First-principles data

We ran HSE06 ΔSCF on r2SCAN+rVV10 geometries on a C atom (in C4H8O; bonded to H, O and C, and to O of the surface) of reacted butanal (inserted into a surface Si-O bond) on amorphous SiO2 with 4.1 OH per nm² (coverage 0.69 per nm²) (remark: not checked against measurements; one small patch, and a learned potential made the glass; the surface is metastable, as it has a lower form; other products may be lower) and found that its core-level C 1s binding-energy shift (relative to C bonded to H, O and C in gaseous butanal) is 0.36 eV.
We ran HSE06 on r2SCAN geometries on an In atom (neighbours O at 2.10, 2.12, 2.19, 2.23, 2.26 and 2.38 Å; nearest metal Ga at 2.98 Å; 4.91 Å from the defect) at an O vacancy (charge +1; the missing O was bonded to 2 Ga and 1 Zn; nearest metals Ga at 1.8 Å, Zn at 2.0 Å, In at 2.5 Å, Ga at 3.0 Å and Zn at 3.2 Å) in amorphous In-Ga-Zn oxide (In:Ga:Zn = 2:3:1) (remark: not checked against measurements; a learned potential made the glass; it may ionize in a larger cell; this method's Ga and In couplings were 30 to 70% too small in two measured radicals; the isotropic part lacks core polarization; this form is never the stable one in HSE06) and found that its Fermi contact term for ¹¹⁵In is 191 MHz, its principal ¹¹⁵In hyperfine coupling constant of least magnitude is 188 MHz, its intermediate-magnitude principal value of the ¹¹⁵In hyperfine tensor is 188 MHz and its largest-magnitude principal value of the ¹¹⁵In hyperfine tensor is 196 MHz.
We ran r2SCAN on Zr solute atom at an Al lattice site near the I2 SF on (0001) of hexagonal aluminum nitride in #186 (charge +1) (remark: not checked against measurements) and found that its dopant segregation energy at the site closest to the fault plane, taken from the side of the polar fault with the lower dopant energy, negative values meaning segregation is favored is 0.378 eV and its dopant segregation energy at the most favorable site near the fault, taken from the side of the polar fault with the lower dopant energy, negative values meaning segregation is favored is 0.013 eV.
We ran LAK on r2SCAN geometries on a Ga atom (bonded to 4 O; 3.81 Å from the defect) at interstitial H (charge -1; as H on metal; nearest metals Ga at 1.6 Å, Ga at 2.5 Å, Zn at 2.8 Å, Zn at 2.9 Å and Zn at 3.4 Å) in a-InGaZnO (In:Ga:Zn = 1:3:2) (remark: such values missed their lab check; a learned potential made the glass; usually not the lowest form at this charge; includes a lasting rearrangement of the glass) and found that its C_Q(⁷¹Ga) is -14.1 MHz.
When the reactant complex of the gas-phase reaction HfCp2Cl2 + Si(OH)3(Si(OH)3) → Hf(Si(OH)3)Cp2Cl + SiCl(OH)3 (singlet; second reactant: a molecular model of an oxygen vacancy, which is an Si-Si bond; surface modeled: silica) is calculated with PBE0-D3(BJ)//ωB97X-D3(BJ) (remark: not checked against measurements), the relative enthalpy at 298 K (vs. separated reactants) is -40.2 kJ mol⁻¹.
We ran LDA on r2SCAN+rVV10 geometries on an unsupported 8-cation-layer Hf₀.₅Zr₀.₅O₂ (1̄01) slab cleaved from the monoclinic P21/c phase (Hf and Zr in alternate planes, with 3 HF taken up on each face per 35 Å² cell) (remark: not checked against measurements; sensitive to the arrangement of H) and found that its absolute value of the vacuum-level discontinuity across the film is 0.00 eV.
We ran RPBE//rev-vdW-DF2 on SiClI₃* on the Ni-terminated δ-Ni₂Si(100) surface (axes b < a < c) (remark: the same calculation in rev-vdW-DF2 missed its lab check; some starts fell apart, so it may be short-lived) and found that its binding energy to the surface (negative if bound) is -0.55 eV and its formation energy ΔEf with respect to gaseous HCl, SiH₄, HI and H₂ is -2.95 eV.
We ran ωB97M-V/C-PCM//B3LYP-D4 on the aqueous reaction H3PO4 + Zn(OH)(OZn(OH)(H2O)2)(H2O)2 → Zn(OH)(OP(O)(OH)2)(H2O)2 + Zn(OH)2(H2O)2 (undissociated molecules at 1 mol/L in pure water, no explicit solvent) (remark: checked against only a few measurements) and found that its G(products) − G(reactants) at 25 °C is 18.3 kJ mol⁻¹.
When orthorhombic Ir₃Y₂Si₅ in #72 (r2SCAN structure, axes c < a < b) is calculated with LAK, the specific Sharvin conductance, (111) plane is 0.274 ×10¹⁵ S/m².
We ran r2SCAN+rVV10 on rev-vdW-DF2 geometries on an ordered monolayer of the thiol C12H26S (R-SH → RS* + ½ H2, R = dodecyl) on bare Ag(111) surface (3.97 molecules per nm², 2 per cell) (remark: not checked against measurements) and found that its work function of the bare surface is 4.55 eV.
We ran r2SCAN on an O atom (bonded to 1 In, 1 Ga and 1 Zn at 1.82 to 2.26 Å) in a-InGaZnO (In:Ga:Zn = 3:1:2) (defect-free, quenched sample 2) (remark: such values missed their lab check; a learned potential made the glass) and found that its C_Q(¹⁷O) is 3.96 MHz and its ηQ is 0.37.
We ran rev-vdW-DF2 on B2* → 2 B* on Ir(111) (remark: not checked against measurements) and found that its reaction energy E_rxn, non-interacting separate adsorbates is -0.15 eV.
When the mean line of the regular O atoms inside the amorphous Al2O3 in a stack of a-ZrO₂/a-Al₂O₃ stack is calculated with PBEsol on HSE06 geometries (remark: one small model of the interface), the std. dev. over atoms of the initial-state O 1s BE shift is 0.44 eV.
We ran rev-vdW-DF2 on the reaction AlCpCl2* → AlCpCl* + Cl* on Al/Sc-terminated Al3Sc(111) (remark: this method puts whole depositions too far uphill) and found that its reaction energy E_rxn, non-interacting separate adsorbates is -0.12 eV.
When the breaking of the Ge-Si bond in a cluster model of SiGe, GeH(SiH₃)₂-SiH₃, on reaction with OH⁻ in the aqueous phase (3 further explicit waters, etchant at 1 mol/L, direct path with no adduct) is calculated with ωB97M-V/C-PCM//B3LYP-D4 (remark: this method missed its lab check; ωB97M-V's barriers for Ge and SiGe are far above those from measured etch rates), the overall free-energy barrier ΔG‡ (25 °C, largest climb from the reactants or any earlier minimum) is 122.9 kJ mol⁻¹ and the log10 of the per-bond transition state theory rate in s⁻¹ at 25 °C in 1 M etchant is -8.7.
When orthorhombic PdMg₂La in #63 (r2SCAN structure, axes a < c < b) is calculated with PBEsol, the average Fermi velocity is 4.22 ×10⁵ m/s.